Compound  Functional  Remark  d_min(adatom–Cu) at the saddle point of the lowest-energy hopping path [Å]  Vertical distance above the clean surface's outermost atom at the saddle of the minimum-barrier hop [Å]  Bader charge at the saddle point of the lowest-barrier hop [e]  Absolute value of the Hirshfeld-projected spin moment on the adatom, easiest-hop TS [μB]
single Co adatom on the Cu(111) surface whose outermost layer is one-quarter Pb  r2SCAN+rVV10  the added element's arrangement is assumed  2.25  1.02  0.21  2.07